Simulation summary

1. vacancy on an O site in a stack of m-ZrO2(010) with TiN(001) electrodes on both sides, in the m-ZrO2 dielectric, 4.3 Å from the terminating plane of the electrode at interface 2, first shell of 3 Zr, density per area 9.2×10¹³ cm⁻²: LAK (remark: one site in one model; includes a wider rearrangement of the stack; only its sign was checked against measurements) ΔSBH for electrons (positive = increase in effective work function) 0.09 eV
2. H on O's site in a stack of amorphous SiO2 between Mo(110) electrodes with 1.8 more O per nm², 1.1 angstrom from the electrode's outer atomic plane at interface no. 1, bonding partners 2 Mo and 1 Si, 8.9×10¹³ per square centimetre: DFT-HSE06 (remark: one site in one model; the defect moves or rebonds away from this site; includes a wider rearrangement of the stack; only its sign was checked against measurements) ΔSBH for electrons (positive = increase in effective work function) 0.17 eV
3. Si on Hf's site in a stack of monoclinic HfO2(010) between TiN(001) electrodes with 3.7 more O per nm², 3.6 Å from the electrode's outer plane at interface 1, in the monoclinic HfO2, at a site bonded to 6 O, 9.4×10¹³ per cm²: DFT-r2SCAN (remark: one site in one model; includes a wider rearrangement of the stack; only its sign was checked against measurements) ΔSBH for electrons (positive = increase in effective work function) -0.10 eV
4. substitutional Si at the Al site in an amorphous Al2O3 stack between TaN(001) electrodes with 4.8 extra O/nm², distance 2.9 Å to the electrode's outermost atomic plane, interface 1, bonds to 4 O, 8.0×10¹³ cm⁻²: DFT-HSE06 (remark: one site in one model; includes a wider rearrangement of the stack; only its sign was checked against measurements) ΔSBH for electrons (positive = increase in effective work function) -0.34 eV
5. V_N in the a-Ta2O5/TiN(001) stack (two TiN(001) electrodes, O excess of 5.2 nm⁻²), 4.3 Å deep in the electrode from interface 1, site with 6 Ti nearest neighbours, areal density 8.6×10¹³ cm⁻²: DFT-r2SCAN (remark: one site in one model; only its sign was checked against measurements) ΔSBH for electrons (positive = increase in effective work function) 0.04 eV
6. an O vacancy in a stack of orthorhombic Hf0.5Zr0.5O2 between W(001) electrodes, 4.1 Å from the electrode's outer plane at interface 1, in the orthorhombic Hf0.5Zr0.5O2, at a site bonded to 1 Hf + 2 Zr, 7.5×10¹³ per cm²: LAK (remark: one site in one model; only its sign was checked against measurements) ΔSBH for electrons (positive = increase in effective work function) 0.00 eV
7. tungsten-electrode stack, W(110)/a-Al2O3/W(110), with one oxygen vacancy, 1.3 angstrom from the electrode's outer atomic plane at interface no. 2, bonding partners 1 Al and 3 W, 8.8×10¹³ per square centimetre: DFT-HSE06 (remark: one site in one model; only its sign was checked against measurements) ΔSBH for electrons (positive = increase in effective work function) -0.06 eV
8. F on O's site in a stack of amorphous HfO2 and amorphous SiO2 between TiN(001) electrodes with 1.7 more O per nm², 2.1 Å from the electrode's outer plane at interface 1 (with the amorphous HfO2), at a site bonded to 2 Hf + 1 Ti, 8.6×10¹³ per cm²: DFT-HSE06 (remark: one site in one model; only its sign was checked against measurements) ΔSBH for electrons (positive = increase in effective work function) -0.17 eV